First-principles data

Calculations on Ag2BaGe2 [I4/mmm, no. 139] (r2SCAN structure) with r²SCAN + SOC + Boltzmann transport with a constant mean free path (remark: the same calculation in r2SCAN missed its lab check) yield an ordinary weak-field Hall coefficient at 295 K (negative if electron-like) (field along a) of 0.549 ×10⁻¹⁰ m³/C, an ordinary weak-field Hall coefficient at 295 K (negative if electron-like) (field along c) of -0.125 ×10⁻¹⁰ m³/C and an ordinary weak-field Hall coefficient at 295 K (negative if electron-like) (averaged over directions) of 0.325 ×10⁻¹⁰ m³/C.
Calculations on Li5Tl2 [R-3m] (r2SCAN structure) with HSE06 + Boltzmann transport with a constant mean free path (remark: the same calculation in r2SCAN missed its lab check; a component's sign depends on the scattering that is assumed) yield an ordinary weak-field Hall coefficient at 295 K (negative if electron-like) (field along a) of 0.977 ×10⁻¹⁰ m³/C, an ordinary weak-field Hall coefficient at 295 K (negative if electron-like) (field along c) of 1.09 ×10⁻¹⁰ m³/C and an ordinary weak-field Hall coefficient at 295 K (negative if electron-like) (averaged over directions) of 1.02 ×10⁻¹⁰ m³/C.
With HSE06 + Boltzmann transport with a constant relaxation time, we obtain for Nb2GaC MAX phase [P63/mmc] (r2SCAN structure) (remark: the same calculation in r2SCAN missed its lab check on Hall coefficients for a constant mean free path; a component's sign depends on the scattering that is assumed; so anisotropic that a polycrystal's value can lie far from the mean) an ordinary weak-field Hall coefficient at 295 K (negative if electron-like) (field along a) of -3.88 ×10⁻¹⁰ m³/C, an ordinary weak-field Hall coefficient at 295 K (negative if electron-like) (field along c) of 0.161 ×10⁻¹⁰ m³/C and an ordinary weak-field Hall coefficient at 295 K (negative if electron-like) (averaged over directions) of -2.53 ×10⁻¹⁰ m³/C.
With r²SCAN + Boltzmann transport with a constant mean free path, we obtain for CaSnZn [P6_3/mmc, no. 194] (r2SCAN structure) (remark: this method missed its lab check; the mean Hall coefficient's sign depends on the scattering that is assumed; so anisotropic that a polycrystal's value can lie far from the mean) an ordinary weak-field Hall coefficient at 295 K (negative if electron-like) (field along a) of -77.1 ×10⁻¹⁰ m³/C, an ordinary weak-field Hall coefficient at 295 K (negative if electron-like) (field along c) of -13.2 ×10⁻¹⁰ m³/C and an ordinary weak-field Hall coefficient at 295 K (negative if electron-like) (averaged over directions) of -55.8 ×10⁻¹⁰ m³/C.